Computed values

VO2F in P21 by r2SCAN+rVV10 (remark: without LO-TO splitting) → top zone-centre optical mode 980 1/cm
SnP2O7 in R-3 by r2SCAN+rVV10 (remark: without LO-TO splitting) → top zone-centre optical mode 1181 1/cm
NbS2ICl in C2/m by r2SCAN+rVV10 (remark: without LO-TO splitting) → top zone-centre optical mode 601 1/cm
BiMgO2Br in Cmcm by HSE06 (remark: without LO-TO splitting) → top zone-centre optical mode 602 1/cm
Ba4OI3Cl3 in P63mc by r2SCAN+rVV10 (remark: without LO-TO splitting) → top zone-centre optical mode 315 1/cm
RbMgAlF6 in Imma by r2SCAN (remark: without LO-TO splitting) → top zone-centre optical mode 648 1/cm
Sr7W4O19 in C2/c by r2SCAN (remark: without LO-TO splitting) → top zone-centre optical mode 880 1/cm
cubic Na3Sb by r2SCAN (remark: without LO-TO splitting) → top zone-centre optical mode 169 1/cm
pyrite-type FeSe2 by r2SCAN (remark: without LO-TO splitting) → top zone-centre optical mode 309 1/cm
TaOCl2 in C2/m by HSE06+D3 (remark: without LO-TO splitting) → top zone-centre optical mode 458 1/cm
LiPb3BiO5 in Cm by HSE06 (remark: without LO-TO splitting) → top zone-centre optical mode 672 1/cm
Ca(SCN)2 in Immm by r2SCAN+rVV10 (remark: without LO-TO splitting) → top zone-centre optical mode 2090 1/cm
LiMgZn3P3 in Cm by r2SCAN+rVV10 (remark: without LO-TO splitting) → top zone-centre optical mode 406 1/cm
LiTl2LaCl6 in Fm-3m by r2SCAN+rVV10 (remark: without LO-TO splitting) → top zone-centre optical mode 304 1/cm
ScAl3C2O2 in R-3m by r2SCAN (remark: without LO-TO splitting) → top zone-centre optical mode 748 1/cm
Li2Be2O3 in C2/m by PBEsol (remark: without LO-TO splitting) → top zone-centre optical mode 889 1/cm
ScInS2 in R-3m by r2SCAN+rVV10 (remark: without LO-TO splitting) → top zone-centre optical mode 319 1/cm
La2TaON3 in I4mm by PBEsol (remark: without LO-TO splitting) → top zone-centre optical mode 688 1/cm
KCa4As3 in P4/mmm by r2SCAN+rVV10 (remark: without LO-TO splitting) → top zone-centre optical mode 250 1/cm
CdSn2Br6 in R-3m by r2SCAN+rVV10 (remark: without LO-TO splitting) → top zone-centre optical mode 185 1/cm
La3AgSnS7 in P63 by r2SCAN (remark: without LO-TO splitting) → top zone-centre optical mode 390 1/cm
Li3AlF6 in Pna21 by r2SCAN+rVV10 (remark: without LO-TO splitting) → top zone-centre optical mode 700 1/cm
HgCdS2 in Ibam by r2SCAN+rVV10 (remark: without LO-TO splitting) → top zone-centre optical mode 360 1/cm
gittinsite (CaZrSi2O7) by r2SCAN (remark: without LO-TO splitting) → top zone-centre optical mode 1039 1/cm
CaTb4Si3O13 in P63 by r2SCAN (remark: without LO-TO splitting) → top zone-centre optical mode 1045 1/cm
CsLiWO4 in Cc by r2SCAN (remark: without LO-TO splitting) → top zone-centre optical mode 975 1/cm
SrPb3O6 in R3 by r2SCAN (remark: without LO-TO splitting) → top zone-centre optical mode 598 1/cm
RbCdZrF7 in Cmcm by r2SCAN (remark: without LO-TO splitting) → top zone-centre optical mode 588 1/cm
Li4NBr in R-3m by r2SCAN (remark: without LO-TO splitting) → top zone-centre optical mode 624 1/cm
Na2Li2HfTe4 in C2/m by r2SCAN (remark: without LO-TO splitting) → top zone-centre optical mode 373 1/cm
AcGaO3 in Cm by r2SCAN+rVV10 (remark: without LO-TO splitting) → top zone-centre optical mode 662 1/cm
KPbF3 in R3c by r2SCAN (remark: without LO-TO splitting) → top zone-centre optical mode 382 1/cm